First-principles data

Hf₂SiGeO₈ (I4̄m2) by MS1 => HfSiO₄–HfGeO₄ mixing energy (I41/amd endmembers as reference) 6.322 meV/atom